DFT results

## bare ruthenium (0001) substrate, gain peak (mostly the N-H stretch of NH bonded to three Ru) in the infrared difference spectrum (after less before, reacting groups only, field normal to the surface, 20 cm-1 line width) of the step NH2* → NH* + H* (earlier: NH2 is adsorbed alone), 1.0 nm² per periodic cell
r2SCAN+rVV10 results
remark: such values missed their lab check in r2SCAN+rVV10; the product may have lower forms
harmonic vibrational frequency: 3441 1/cm